DFT results

| formula | method | remark | result |
|---|---|---|---|
| film of monoclinic Al$_2$O$_3$(100) on orthorhombic SrBi$_2$Ta$_2$O$_9$(100) | r²SCAN+rVV10 | - | minimum atom–atom distance between film and substrate 1.91 angstrom; interface dipole (ID) -0.29 eV |
| a-Ga$_{0.7}$La$_{0.3}$O$_{1.5}$ on top of Si | r²SCAN with hybrid band edges | a learned potential made the glass; this method failed its lab check | conduction band offset (Ga$_{0.7}$La$_{0.3}$O$_{1.5}$ relative to Si) 0.481 eV; valence band offset (hole barrier) 3.467 eV |